{"formula": "O adatom on the Sc-terminated ScSi(010) surface", "case": "with c < a < b, 1.7 oxygen atoms per square nanometre, most stable binding site", "xc": "BEEF-vdW on rescaled rev-vdW-DF2 geometries", "remark": "the same calculation in rev-vdW-DF2 missed its lab check on pure metals", "ΔE_ads for H₂O(g) + * → O* + H₂(g) (negative if exothermic) [eV]": -1.42}
{"formula": "one Ne atom on free-standing monolayer h-BN with a 13-atom hole (the three rings about one B) whose 9 rim atoms each carry one H", "xc": "r2SCAN+rVV10", "remark": "r2SCAN+rVV10 missed its lab check on the few such cases measured", "energy of the physisorbed state relative to the separated adsorbate and surface [eV]": -0.072}
{"formula": "atomic P on the N-terminated ε-TaN(10-11) surface", "case": "1.2 P atoms/nm², most stable site", "xc": "rev-vdW-DF2", "remark": "this method missed its lab check on pure metals", "phosphorus adsorption energy ΔE_ads referenced to PH₃(g) − 3/2 H₂(g) (negative values are exothermic) [eV]": -2.10}
{"formula": "one Ne atom on free-standing monolayer 1H-MoS2 with a vacancy of one Mo and three of its S neighbours (cut from the upper face)", "xc": "rev-vdW-DF2 on r2SCAN+rVV10 geometries", "remark": "r2SCAN+rVV10 missed its lab check on the few such cases measured; the defect has reconstructed, with an atom moved to another site", "upper-side physisorption energy E_ads, negative for binding [eV]": -0.049, "adsorption energy (in its physisorption well on the way out below, negative if bound) [eV]": -0.051}
{"formula": "clean InAs(001)-β2(2×4)", "case": "reaction GaCl(g) → GaCl* (adsorption of a growth species), 2.96 nm² cell", "xc": "HSE06-D3(BJ)//r2SCAN+rVV10", "remark": "not checked against measurements", "adsorption energy E_ads (negative if bound) [eV]": -1.57}
{"formula": "adatom of fluorine on the (100)-oriented copper surface", "case": "F coverage 1.7 atoms/nm², lowest-energy site", "xc": "r2SCAN+rVV10 on rescaled rev-vdW-DF2 geometries", "remark": "the same calculation in rev-vdW-DF2 missed its lab check on pure metals; has an imaginary mode, so a lower structure may lie near", "E_ads of F vs. HF(g) − ½ H₂(g), negative if exothermic [eV]": -0.56}
{"formula": "lone HF molecule on free-standing 2D 1H-MoS₂ with one S vacancy in the top plane and one in the bottom plane, as close as possible", "xc": "r2SCAN+rVV10", "remark": "r2SCAN+rVV10 missed its lab check on the few such cases measured; the molecule can also react with the sheet", "energy of the physisorbed state relative to the separated adsorbate and surface [eV]": -0.226}
{"formula": "P adatom on the Si-terminated ZrSi₂(021) surface", "case": "with c < a < b, 1.6 phosphorus atoms per square nanometre, most stable binding site", "xc": "RPBE on rescaled rev-vdW-DF2 geometries", "remark": "the same calculation in rev-vdW-DF2 missed its lab check on pure metals", "phosphorus adsorption energy ΔE_ads referenced to PH₃(g) − 3/2 H₂(g) (negative values are exothermic) [eV]": -1.12}
{"formula": "adatom of fluorine on the (111)-oriented molybdenum surface", "case": "F coverage 1.9 atoms/nm², lowest-energy site", "xc": "r2SCAN+rVV10 on rescaled rev-vdW-DF2 geometries", "remark": "the same calculation in rev-vdW-DF2 missed its lab check on pure metals", "E_ads of F vs. HF(g) − ½ H₂(g), negative if exothermic [eV]": -1.73}